Calculated properties

r2SCAN+rVV10 with HSE06 band edges run on CsAgCl2 [Cmcm], O dopant on a Cl site (O_Cl), Wyckoff 4c, x = 0, y = 0.72, z = 0.25 (remark: further charges may be stable) finished: (0/-1) acceptor level above the valence band = 1.65 eV, (0/-1) acceptor level below the conduction band = 2.14 eV
r2SCAN with HSE06 band edges run on wurtz-stannite Cu2CdSiS4, Si-on-Cu antisite (Si_Cu), in the growth limit that most favours this defect finished: defect formation energy E^f for a mid-gap Fermi level = 2.70 eV
r2SCAN run on YZr3Ir2 [Pmc21], (010) surface, ending in Y over ZrIr finished: perpendicular relaxation of the outermost yttrium atoms away from the slab's central plane = 0.02 angstrom
HSE06 run on ilmenite-type ZnTiO3 [R-3], interstitial O finished: E_ZPL (electron capture, initial charge +1) = 3.79 eV, d_FC (electron capture, initial charge state +1) = 1.33 eV, emission maximum assuming radiative electron capture by a center of charge +1 = 2.46 eV, spectral width of the emission at T = 300 K (e⁻ capture, initial q = +1) = 0.81 eV
r2SCAN run on Cs2CuF6(112) [I4/mmm], 2 F termination above Cs2CuF2 finished: atom-projected moment m of the Cu atoms closest to the surface = 0.51 μ_B
r2SCAN run on zavaritskite (BiOF) [P4/nmm], (100) surface, ending in BiOF over BiOF, from the bulk band edges finished: ionization potential = 5.68 eV
HSE06 run on AgCu2NbSe4 [P-42m], Sr dopant on an Ag site (Sr_Ag) finished: (+1/0) donor level above the valence band = 1.64 eV, (+1/0) donor level below the conduction band = 0.38 eV
r2SCAN run on MgIn2S4 [Fd-3m], electron self-trapping (remark: no self-trapped carrier was found) finished: polaron stabilization energy = 0.00 eV
r2SCAN run on NbWMo2B4(001) [Amm2], 2 B termination above 2 Mo and, on the other side, 2 B termination above NbW finished: avg. surface energy γ_s = 2.83 J/m², mean direction-averaged surface stress (tensile positive) = 3.6 N/m
r2SCAN+rVV10 run on Si2Se3S(100) [Cm], 2 Se termination above 2 Si, from the bulk band edges finished: ionization potential = 5.82 eV
r2SCAN run on orthorhombic LaYO3(001) [Pnma], 2 O termination above O, from the bulk band edges finished: conduction band minimum below the vacuum level = 0.57 eV
r2SCAN+rVV10 with HSE06 band edges run on stannite Cu2CdSiTe4 [I-42m], Si on Cu's site, in the growth that favours it most finished: defect formation energy E^f for a mid-gap Fermi level = 2.15 eV